DFT results

crystal & case & theory & remark & ΦB,p at the metal/oxide interface [eV] \\
\hline
TiN(001)/a-HfO2/TiN(001) stack & interface 1 & r²SCAN & one small model of the interface; the same calculation in HSE06 failed its lab check on electron barriers & 3.40 \\
stack of orthorhombic Hf0.5Zr0.5O2 between TiN(111) electrodes & interface 1 & HSE06 & one small model of the interface; run without spin; this method failed its lab check on electron barriers & 4.83 \\